Simulation summary

We ran CCSD(T) with measured sublimation enthalpies on the reaction MoBr4(g) + 4/3 (CH3)3CNH2(g) → Mo(s) + 4/3 CH3C(CH2)CH3(g) + 2/3 N2(g) + 4 HBr(g) and found that its ΔHr at 298 K is 1.31 eV. When the net ALD reaction Co(CO)4(g) + 4 SiH3Cl(g) → CoSi2(s) + 6 H2(g) + 4 CO(g) + 2 SiCl2(g) is calculated with ωB97M-V with measured sublimation enthalpies and rev-vdW-DF2's formation energy of the solid (remark: this method missed its lab check), the ΔHr at 298 K is 1.07 eV.